{"formula": "SrLaMnSbO6", "sg": "Pc", "xc": "r2SCAN+U and HSE06", "effective e33 along the optimum direction [C/m²]": 0.28, "largest longitudinal piezoelectric modulus d [pC/N]": 1.8, "largest shear piezoelectric strain coefficient [pC/N]": 2.7, "hydrostatic d coefficient magnitude [pC/N]": 0.9, "highest longitudinal piezoelectric coefficient g [mV m/N]": 11.0, "max. thickness-mode k² [%]": 0.2}
{"formula": "SrCaHf2O6", "sg": "Pmc21", "xc": "r2SCAN meta-GGA", "effective e33 along the optimum direction [C/m²]": 0.22, "largest longitudinal piezoelectric modulus d [pC/N]": 1.0, "largest shear piezoelectric strain coefficient [pC/N]": 2.5, "hydrostatic d coefficient magnitude [pC/N]": 0.1, "highest longitudinal piezoelectric coefficient g [mV m/N]": 3.6, "max. thickness-mode k² [%]": 0.1}
{"formula": "SrCaMgSbAs", "sg": "No. 36", "xc": "r2SCAN+rVV10 and r2SCAN", "effective e33 along the optimum direction [C/m²]": 0.25, "largest longitudinal piezoelectric modulus d [pC/N]": 4.6, "largest shear piezoelectric strain coefficient [pC/N]": 8.1, "hydrostatic d coefficient magnitude [pC/N]": 0.8, "highest longitudinal piezoelectric coefficient g [mV m/N]": 32.8, "max. thickness-mode k² [%]": 0.6}
{"formula": "EuSnF7", "sg": "No. 4", "xc": "r2SCAN and HSE06", "effective e33 along the optimum direction [C/m²]": 0.33}
{"formula": "Mg3MnTe4", "sg": "No. 31", "xc": "r2SCAN+rVV10 and HSE06", "effective e33 along the optimum direction [C/m²]": 0.23, "largest longitudinal piezoelectric modulus d [pC/N]": 6.6, "largest shear piezoelectric strain coefficient [pC/N]": 9.7, "hydrostatic d coefficient magnitude [pC/N]": 0.2, "highest longitudinal piezoelectric coefficient g [mV m/N]": 92.9, "max. thickness-mode k² [%]": 1.2}
{"formula": "Ca4AsNSe", "sg": "No. 107", "xc": "r2SCAN meta-GGA", "effective e33 along the optimum direction [C/m²]": 0.79, "largest longitudinal piezoelectric modulus d [pC/N]": 9.1, "largest shear piezoelectric strain coefficient [pC/N]": 9.5, "hydrostatic d coefficient magnitude [pC/N]": 0.7, "highest longitudinal piezoelectric coefficient g [mV m/N]": 64.3, "max. thickness-mode k² [%]": 3.9}
{"formula": "LaYO3", "sg": "No. 5", "xc": "r2SCAN meta-GGA", "effective e33 along the optimum direction [C/m²]": 0.20, "largest longitudinal piezoelectric modulus d [pC/N]": 1.2, "largest shear piezoelectric strain coefficient [pC/N]": 2.2, "hydrostatic d coefficient magnitude [pC/N]": 1.0, "highest longitudinal piezoelectric coefficient g [mV m/N]": 8.7, "max. thickness-mode k² [%]": 0.1}
{"formula": "BaCaGa4O8", "sg": "Imm2", "xc": "r2SCAN meta-GGA", "effective e33 along the optimum direction [C/m²]": 1.22, "largest longitudinal piezoelectric modulus d [pC/N]": 10.6, "largest shear piezoelectric strain coefficient [pC/N]": 12.3, "hydrostatic d coefficient magnitude [pC/N]": 3.3, "highest longitudinal piezoelectric coefficient g [mV m/N]": 94.4, "max. thickness-mode k² [%]": 8.8}
{"formula": "InSnAsSe", "sg": "No. 156", "xc": "r2SCAN+rVV10 and r2SCAN", "effective e33 along the optimum direction [C/m²]": 0.09, "largest longitudinal piezoelectric modulus d [pC/N]": 6.8, "largest shear piezoelectric strain coefficient [pC/N]": 7.5, "hydrostatic d coefficient magnitude [pC/N]": 1.6, "highest longitudinal piezoelectric coefficient g [mV m/N]": 61.3, "max. thickness-mode k² [%]": 0.3}
{"formula": "BiRhS", "sg": "No. 198", "xc": "r2SCAN meta-GGA", "effective e33 along the optimum direction [C/m²]": 0.19, "largest longitudinal piezoelectric modulus d [pC/N]": 1.7, "largest shear piezoelectric strain coefficient [pC/N]": 2.9, "hydrostatic d coefficient magnitude [pC/N]": 0.0, "highest longitudinal piezoelectric coefficient g [mV m/N]": 5.9, "max. thickness-mode k² [%]": 0.1}
{"formula": "Ag4HgSi2S7", "sg": "No. 9", "xc": "r2SCAN meta-GGA", "effective e33 along the optimum direction [C/m²]": 0.80, "largest longitudinal piezoelectric modulus d [pC/N]": 22.3, "largest shear piezoelectric strain coefficient [pC/N]": 40.0, "hydrostatic d coefficient magnitude [pC/N]": 4.2, "highest longitudinal piezoelectric coefficient g [mV m/N]": 164, "max. thickness-mode k² [%]": 6.2}
{"formula": "Sr4SbAsO", "sg": "No. 107", "xc": "r2SCAN+rVV10 and r2SCAN", "effective e33 along the optimum direction [C/m²]": 0.74, "largest longitudinal piezoelectric modulus d [pC/N]": 11.7, "largest shear piezoelectric strain coefficient [pC/N]": 11.4, "hydrostatic d coefficient magnitude [pC/N]": 5.4, "highest longitudinal piezoelectric coefficient g [mV m/N]": 85.5, "max. thickness-mode k² [%]": 5.3}
{"formula": "Rb3Ta(O2)4", "sg": "I-42m", "xc": "r2SCAN meta-GGA", "effective e33 along the optimum direction [C/m²]": 0.21, "largest longitudinal piezoelectric modulus d [pC/N]": 8.6, "largest shear piezoelectric strain coefficient [pC/N]": 26.7, "hydrostatic d coefficient magnitude [pC/N]": 0.0, "highest longitudinal piezoelectric coefficient g [mV m/N]": 119, "max. thickness-mode k² [%]": 1.3}
{"formula": "Ag3PdF7", "sg": "Cm", "xc": "r2SCAN meta-GGA", "effective e33 along the optimum direction [C/m²]": 0.48, "largest longitudinal piezoelectric modulus d [pC/N]": 25.2, "largest shear piezoelectric strain coefficient [pC/N]": 53.7, "hydrostatic d coefficient magnitude [pC/N]": 5.2, "highest longitudinal piezoelectric coefficient g [mV m/N]": 200, "max. thickness-mode k² [%]": 4.6}
{"formula": "MgPtO3", "sg": "R3c", "xc": "r2SCAN meta-GGA", "effective e33 along the optimum direction [C/m²]": 0.51, "largest longitudinal piezoelectric modulus d [pC/N]": 2.8, "largest shear piezoelectric strain coefficient [pC/N]": 4.4, "hydrostatic d coefficient magnitude [pC/N]": 0.5, "highest longitudinal piezoelectric coefficient g [mV m/N]": 25.0, "max. thickness-mode k² [%]": 0.7}
{"formula": "Sr6Mn5O15", "sg": "No. 155", "xc": "r2SCAN+U and HSE06", "effective e33 along the optimum direction [C/m²]": 0.18, "largest longitudinal piezoelectric modulus d [pC/N]": 1.6, "largest shear piezoelectric strain coefficient [pC/N]": 3.4, "hydrostatic d coefficient magnitude [pC/N]": 0.0, "highest longitudinal piezoelectric coefficient g [mV m/N]": 12.1, "max. thickness-mode k² [%]": 0.1}